DFT results

formula & system & theory & remark & result \\
\hline
a-GeS₂ & reaction Ge-S + H2S → Ge-SH + H-S of one molecule with one Ge-S bond, product state for one 2.15 Å Ge–S bond chosen for a low-energy transition state, attacked Ge bonded to 3 S, leaving S bonded to 2 Ge with a bond angle of 105° & r²SCAN+rVV10 & a learned potential made the glass; the attacked bond doesn't fully break & Bader charge of the attacked Ge 1.38 e; Bader charge of the leaving S -0.35 e; Bader charge of the molecule's S -0.44 e; Bader charge of the transferred H 0.11 e \\
a-GeSe₂ & reaction Ge-Se + H2 → Ge-H + H-Se of one molecule with one Ge-Se bond, molecule-free starting geometry, one bond chosen for a low-lying saddle point: length 2.53 Å, target Ge attached to 3 Se, departing Se attached to 2 Ge at 89° relative to the bond & r²SCAN+rVV10 & a learned potential made the glass & Bader charge of the attacked Ge 0.70 e; Bader charge of the leaving Se -0.55 e \\
amorphous GeSe & reaction Ge-Se + H2 → Ge-H + H-Se of one molecule with one Ge-Se bond, at one 2.52 Å bond picked as typical, with the attacked Ge bonded to 3 Se, and the leaving Se to 2 Ge at an angle of 109° to the bond, with the molecule beside it, before it reacts & r²SCAN+rVV10 & a learned potential made the glass & Bader charge of the attacked Ge 0.71 e; Bader charge of the leaving Se -0.66 e; Bader charge of the molecule's attacking H 0.00 e; Bader charge of the transferred H -0.05 e \\